DFT results

At the DD-r2SCANH level, Au substituting for Sn in Cd2SnO4 in Pbam (1 in 4) (remark: doubtful: a hybrid seldom loses a moment, so this one has probably kept a false state from its start) shows a computed widest gap near the Fermi level of 1.524 eV, a computed gap between filled and empty levels of 0.000 eV, a net spin moment of the cell of 0.000 μB and a largest spin moment on one atom of 0.001 μB.

At the TASK level, a neutral cadmium vacancy (VCd) (next to 2 Se and 2 Te) in Cd2Mg2SeTe3 in Pmm2, No. 25 (periodic cell with 32 atoms) shows a computed widest gap near the Fermi level of 2.163 eV and a computed gap between filled and empty levels of 2.163 eV.

At the DFT-HSE06 level, neutral antisite iron on the bismuth sublattice (FeBi) (site 2 of 3) in Fe4Bi3LaO12 in Pm, No. 6 (periodic cell with 40 atoms) shows a computed widest gap near the Fermi level of 2.186 eV, a computed gap between filled and empty levels of 2.186 eV, a net spin moment of the cell of 45 μB and a largest spin moment on one atom of 4.180 μB.

According to TM, silicon replacing phosphorus (SiP) in Pb3Mg3P2TeO14 in P321, No. 150 (sublattice concentration 1/4) has a computed widest gap near the Fermi level of 3.449 eV and a computed gap between filled and empty levels of 0.000 eV. In experiments on undoped Pb3Mg3P2TeO14 (trigonal, P321), the band gap is 4.96 eV.

At the DFT-HSE06 level, fluorine replacing oxygen (FO) (site 2 of 2) in a sheet of scandium oxyiodide (sublattice concentration 1/8) shows a computed widest gap near the Fermi level of 2.946 eV and a computed gap between filled and empty levels of 0.000 eV.

According to DFT (LDA), a sheet of Sc2S3 has a computed widest gap near the Fermi level of 1.894 eV and a computed gap between filled and empty levels of 1.894 eV.

At the DFT-r2SCAN level, AlGa6AsSb6 in Imm2, No. 44 shows a computed widest gap near the Fermi level of 0.590 eV and a computed gap between filled and empty levels of 0.590 eV.

At the DFT-HSE06 level, MnPt3O6 in Cmmm (remark: not the ground state) shows a computed widest gap near the Fermi level of 1.188 eV, a computed gap between filled and empty levels of 1.188 eV and a largest spin moment on one atom of 4.473 μB.

According to PBEsol0, neutral antisite selenium on the germanium sublattice (SeGe) (next to 1 S) in Ge6SSeTe4 in Pm, No. 6 (periodic cell with 24 atoms) has a computed widest gap near the Fermi level of 0.852 eV and a computed gap between filled and empty levels of 0.852 eV.

According to DFT-HSE06, PtSn3S6Te2 in Cm, No. 8 has a computed widest gap near the Fermi level of 0.525 eV and a computed gap between filled and empty levels of 0.525 eV.

At the DFT-HSE06 level, tungsten replacing rhenium (WRe) in ReSTe in F-43m, No. 216 (sublattice concentration 1/16) shows a computed widest gap near the Fermi level of 0.428 eV and a computed gap between filled and empty levels of 0.000 eV.

According to DFT-HSE06, a neutral B vacancy (site 2 of 3) in Al2B5N7 in Cm (42-atom cell) has a computed widest gap near the Fermi level of 1.607 eV, a computed gap between filled and empty levels of 1.572 eV, a net spin moment of the cell of 1 μB and a largest spin moment on one atom of 0.514 μB.